Calculated properties

At the r2SCAN with spin–orbit coupling level, BaCuMnTe3 (barium copper manganese telluride) (space group Cmcm, no. 63) shows an orbital moments (spins along c, Ba) of 0.003 μB, an orbital moments (spins along b, Ba) of -0.001 μB and an orbital moments (spins along b, Mn) of 0.039 μB.
According to r2SCAN with spin–orbit coupling, MnNi14As (manganese nickel arsenide) (space group P4/mmm, no. 123) has an orbital moments (spins along c, Mn) of 0.015 μB and an orbital moments (spins along a, Mn) of 0.017 μB.
At the r2SCAN with spin–orbit coupling level, the Ta-Mn-Fe compound Ta2MnFe3 (space group R-3m, no. 166) shows an orbital moments (spins along c, Ta) of -0.015 μB, an orbital moments (spins along c, Mn) of 0.006 μB, an orbital moments (spins along a, Ta) of -0.013 μB and an orbital moments (spins along a, Mn) of -0.004 μB.
According to r2SCAN with spin–orbit coupling, Mn2Ca2C2N (space group C2/m, no. 12) has an orbital moments (spins along [0.86 0 1], Mn) of 0.014 μB and an orbital moments (spins along b, Mn) of 0.002 μB.
According to r2SCAN with spin–orbit coupling, VZnP2O7 (space group P-1, no. 2) has an orbital moments (spins along [−0.08 1 −0.67], V) of -0.029 μB and an orbital moments (spins along [1 0.04 0.32], V) of -0.026 μB.
According to r2SCAN with spin–orbit coupling, Cr6AlSi (space group Pm-3) has an orbital moments (spins along [111], Cr) of -0.007 μB and an orbital moments (spins along [2 −1 −1], Cr) of -0.005 μB.
At the r2SCAN with spin–orbit coupling level, the Sc-Co-Ru-In compound ScCoRuIn (space group F-43m, no. 216) shows an orbital moments (spins along [1 −1 1], Sc) of -0.006 μB, an orbital moments (spins along [1 −1 1], Ru) of 0.011 μB and an orbital moments (spins along [110], Sc) of -0.005 μB.
According to r2SCAN with spin–orbit coupling, RbBaMoF6 (rubidium barium molybdenum fluoride) (space group P-31c, no. 163) has an orbital moments (spins along c, Mo) of -0.076 μB and an orbital moments (spins along [1 −1 0], Mo) of -0.064 μB.
According to r2SCAN with spin–orbit coupling, the Fe-Ni-Pt compound FeNi9Pt2 (space group P4/mmm, no. 123) has an orbital moments (spins along c, Fe) of 0.049 μB, an orbital moments (spins along c, Pt) of 0.108 μB, an orbital moments (spins along [110], Fe) of 0.050 μB and an orbital moments (spins along [110], Pt) of 0.108 μB.
According to r2SCAN with spin–orbit coupling, the Fe-Pd-Cu compound Fe2Pd9Cu (space group P4/mmm, no. 123) has an orbital moments (spins along c, Fe) of 0.066 μB and an orbital moments (spins along a, Fe) of 0.063 μB.
According to r2SCAN with spin–orbit coupling, CoFe2Se4 (cobalt iron selenide) (space group Cm, no. 8) has an orbital moments (spins along [−0.43 0 1], Co) of 0.063 μB.
At the r2SCAN with spin–orbit coupling level, the V-Mo-Cr compound V6MoCr (space group Cmmm, no. 65) shows an orbital moments (spins along a, Cr) of -0.015 μB and an orbital moments (spins along b, Cr) of -0.011 μB.
At the r2SCAN with spin–orbit coupling level, the Sc-Zr-Co-Ni compound ScZrCoNi (space group F-43m, no. 216) shows an orbital moments (spins along c, Sc) of -0.009 μB, an orbital moments (spins along c, Ni) of 0.039 μB, an orbital moments (spins along a, Sc) of -0.010 μB and an orbital moments (spins along a, Zr) of 0.002 μB.
According to r2SCAN with spin–orbit coupling, YCo2Sb2 (yttrium cobalt antimonide) (space group P4/nmm, no. 129) has an orbital moments (spins along c, Y) of -0.003 μB and an orbital moments (spins along a, Y) of -0.007 μB.
At the r2SCAN with spin–orbit coupling level, the Fe-Pd-Pt compound Fe4Pd5Pt2 (space group C2/m, no. 12) shows an orbital moments (spins along b, Pt) of 0.111 μB and an orbital moments (spins along [1 0 −0.58], Pt) of 0.109 μB.
According to r2SCAN with spin–orbit coupling, LaNiIrGe2 (space group I-4m2) has an orbital moments (spins along c, La) of 0.013 μB, an orbital moments (spins along c, Ni) of 0.025 μB, an orbital moments (spins along c, Ir) of 0.046 μB, an orbital moments (spins along c, Ge) of 0.003 μB, an orbital moments (spins along a, La) of 0.001 μB and an orbital moments (spins along a, Ni) of 0.007 μB.
At the r2SCAN with spin–orbit coupling level, the Mo-Cr-Rh compound Mo3CrRh4 (space group I4/mmm, no. 139) shows an orbital moments (spins along c, Cr) of -0.011 μB and an orbital moments (spins along [110], Cr) of -0.001 μB.
According to r2SCAN with spin–orbit coupling, Fe3PtAs4 (iron platinum arsenide) (space group Pm, no. 6) has an orbital moments (spins along [0.02 0 1], Pt) of 0.004 μB.
According to r2SCAN with spin–orbit coupling, the Zr-Ni-Zn compound Zr6NiZn5 (space group Immm, no. 71) has an orbital moments (spins along a, Ni) of 0.063 μB.
According to r2SCAN with spin–orbit coupling, MnRh4Zn2Ge (space group P4/mmm) has an orbital moments (spins along b, Mn) of 0.024 μB, an orbital moments (spins along b, Rh) of -0.004 μB and an orbital moments (spins along c, Mn) of 0.023 μB.
At the r2SCAN with spin–orbit coupling level, Y2Ru3Ge (space group R-3m) shows an orbital moments (spins along c, Y) of -0.008 μB, an orbital moments (spins along c, Ru) of 0.062 μB, an orbital moments (spins along a, Y) of -0.009 μB and an orbital moments (spins along a, Ru) of 0.055 μB.
At the r2SCAN with spin–orbit coupling level, RbMnScTe3 (rubidium manganese scandium telluride) (space group Cmcm, no. 63) shows an orbital moments (spins along b, Mn) of 0.042 μB and an orbital moments (spins along a, Mn) of 0.041 μB.
At the r2SCAN with spin–orbit coupling level, the Mn-Co-Al compound Mn3Co4Al (space group I4/mmm, no. 139) shows an orbital moments (spins along c, Co) of 0.021 μB and an orbital moments (spins along a, Co) of 0.020 μB.
At the r2SCAN with spin–orbit coupling level, the Hf-Zr-Co compound Hf3ZrCo8 (space group R3m, no. 160) shows an orbital moments (spins along c, Zr) of -0.032 μB and an orbital moments (spins along a, Zr) of -0.027 μB.